First-principles data

Within PBEsol, monoclinic Sr2YBiO2Te3 [Cm] ((001)-plane biaxial strain: +2.4%, cell clamped out of plane) (remark: doubtful) is found to have a hole mass (harmonic mean over directions) of 0.595 m_e. orthorhombic Al2Se3 (aluminum selenide) [Pna2_1] (external pressure of 3 GPa) was studied in r2SCAN, where its hole mass (harmonic mean over directions) equals 0.400 m_e. Within r2SCAN+D3(BJ), monoclinic C10H8N2 [P2_1/c] (+1% strain applied along the [001] axis) (remark: doubtful) is found to have a hole mass (harmonic mean over directions) of 3.758 m_e. Within PBEsol+D3(BJ), Ca2CdO3 [P-3m1] is found to have a hole mass (harmonic mean over directions) of 0.775 m_e. orthorhombic InS (indium monosulfide) [Pnnm] (+3% [100] uniaxial strain, lateral dimensions fixed) was studied in PBEsol (remark: doubtful: it relaxed to a cell whose proportions differ from the given one's by over 8%), where its hole mass (harmonic mean over directions) equals 0.374 m_e, its energy relative to the unstrained cell equals 1.204 meV/atom and its uniaxial stress, positive in tension equals 0.697 GPa. chalcopyrite CdSnP2 [I-42d] (+5.4% shear strain between [110] and [001]) was studied in AK13, where its hole mass (harmonic mean over directions) equals 0.296 m_e. rhombohedral ZnAl4As4S [R3m] ((0001)-plane biaxial strain: -3.6%, cell clamped out of plane) was studied in MS2, where its hole mass (harmonic mean over directions) equals 0.377 m_e. Within r2SCAN+D3(BJ), C2H6Se6 [P21/c] is found to have a hole mass (harmonic mean over directions) of 1.983 m_e. Within TPSS, NaAgO2 [Pmmm] is found to have a hole mass (harmonic mean over directions) of 1.933 m_e. Within MN15-L, rhombohedral InGaF6 [R-3] is found to have a hole mass (harmonic mean over directions) of 2.956 m_e. Within r2SCAN, trigonal Mg2Al2Se5 [P-3m1] (under +4.5% shear between [1-100] and [0001]) is found to have a hole mass (harmonic mean over directions) of 0.700 m_e. Within MS-PBEl, tetragonal Ga2Te5 (digallium pentatelluride) [I4/m] (+2% strain applied along the [100] axis) (remark: doubtful) is found to have a hole mass (harmonic mean over directions) of 0.422 m_e.